Calculated properties

DD-PBE0 on HSE06 geometries gives a Sc-on-Hf substitution (Sc_Hf) in HZO [#7] (polar orthorhombic phase, Hf and Zr in alternate (001) planes, charge +1, spin 1, about C1 symmetry, nucleus: Hf with 7 O at 2.02 to 2.25 Å, 2.25 Å from the atom with the most spin) (remark: a lower, rearranged state exists; the isotropic part lacks core polarization) an isotropic ¹⁷⁷Hf hyperfine coupling a of -7.50 MHz and an axial ¹⁷⁷Hf hyperfine coupling b (A∥ = a + 2b) of 0.35 MHz.
r2SCAN on HSE06 geometries predicts that the vacancy–Lu complex (V_O–Lu_Hf) in monoclinic hafnia (charge 0, spin 1/2, on the O site with 3 Hf at a mean 2.08 Å, about C1 symmetry, nucleus: Hf with 7 O at 2.04 to 2.25 Å, 3.38 Å from the atom with the most spin) (remark: hardly checked against measurements for such a metal; the orbital term is left out, and may be large; the isotropic part lacks core polarization) has an isotropic ¹⁷⁷Hf hyperfine coupling a of 16.4 MHz and an axial ¹⁷⁷Hf hyperfine coupling b (A∥ = a + 2b) of 0.43 MHz.